## tetragonal Zr2GeSiO8 (No. 82), Ta incorporated on the Zr sublattice (site 2 of 2), 1/4 substitution
r2SCAN results
remark: doubtful: it includes the strain energy of another functional's geometry
substitution energy: 3.56 eV

## trigonal HfAl2CdO6 (No. 164)
PBE results
static dielectric constant: 14.9

## tetragonal TcReAg2O8 (No. 82), neutral vacancy on the Ag sublattice (site 1 of 2), 24 atoms per supercell, pure elements as reference
MACE-MPA-0 (machine-learned potential) results
formation energy: 0.54 eV

## trigonal Hg3STe2 (No. 156), Ga incorporated on the Hg sublattice (next to 4 Te), 1/12 substitution
r2SCAN results
lattice constant a: 4.489 Å
lattice constant c: 11.03 Å
mean distance from the doped site to its 4 nearest neighbours: 2.670 Å
change in volume per atom: -0.819 %

## α-quartz SiO2 (P3121), (0001) surface, 9.2 Å film
PBE results
electron affinity: 4.77 eV
observed: SiO2 (amorphous): electron affinity = 0.9 eV (300 K, approximate)

## monoclinic zinc diphosphide, (001) face, 3.7-Å-thick slab
PBE results
mean distance to the nearest neighbour: 2.175 Å
distance between the film's outermost nuclei: 3.484 Å
shortest distance between two atoms: 2.064 Å

## fcc nickel, (111) face, 10.2-Å-thick slab
r2SCAN results
density of states within about 0.2 eV of the Fermi level: 1.030 states/eV per atom
spin polarisation near the Fermi level: -71.75 %
largest spin moment on one atom: 0.792 μB

## monoclinic HgCd2Cl6 (No. 12), freestanding sheet, layer number N = 1
HSE06@PBE results
ionization energy: 8.65 eV

## wurtzite AlN (P63mc), neutral Al interstitial, 36-atom cell, Al-rich
optB88-vdW results
remark: doubtful: it includes the strain energy of another functional's geometry
formation energy: 10.45 eV

## trigonal NiPd (No. 164), (10-10) face, 6.9-Å-thick slab
MACE-MPA-0 (machine-learned potential) results
surface energy: 1.46 J/m²

## orthorhombic LaLuB8 (No. 26)
MACE-MPA-0 (machine-learned potential) results
shear modulus (Hill average): 122.5 GPa
Young's modulus (Hill average): 301.0 GPa

## triclinic Al2Ga3As5 (No. 1), neutral vacancy on the As sublattice (site 3 of 5), periodic cell with 30 atoms
LAK results
remark: doubtful
net spin moment of the cell: 1 μB